Relaxed structures from a DFT study of the aqueous cleavage of the Si-Br bond of Si(SiH3)3-Br (a cluster model of silicon after a halogen's etch) by OH⁻; no further explicit waters

They can include metastable forms and fragments. Learned potentials proposed many of the starting structures.

The reactants' complex (1 Br, 10 H, 1 O and 4 Si atoms, charge -1, singlet), relaxed in B3LYP-D4 in a continuum of water:
16
pbc="F F F"
Si 1.254 -1.76 0.013
Si -0.668 -0.441 -0.248
Si -0.338 1.678 -1.197
Si -1.948 -0.34 1.715
Br -1.974 -1.581 -1.769
O 3.464 1.424 -0.774
H 2.131 -1.177 1.059
H 1.99 -1.856 -1.272
H 0.826 -3.12 0.435
H 0.374 1.555 -2.493
H -1.671 2.295 -1.426
H 0.442 2.532 -0.265
H -1.189 0.39 2.764
H -3.223 0.372 1.444
H -2.245 -1.717 2.189
H 2.775 1.746 -0.177

The products' complex (1 Br, 10 H, 1 O and 4 Si atoms, charge -1, singlet), relaxed in B3LYP-D4 in a continuum of water:
16
pbc="F F F"
Si 1.309 -0.589 -1.544
Si -0.017 -0.157 0.356
Si -2.063 0.759 -0.365
Si 1.089 1.427 1.689
Br -0.915 -3.904 -0.675
O -0.24 -1.512 1.308
H 1.968 0.682 -1.96
H 0.52 -1.083 -2.702
H 2.377 -1.578 -1.236
H -1.803 1.984 -1.17
H -2.818 -0.202 -1.214
H -2.929 1.135 0.786
H 0.326 1.711 2.935
H 2.448 0.957 2.074
H 1.231 2.697 0.927
H -0.483 -2.327 0.791
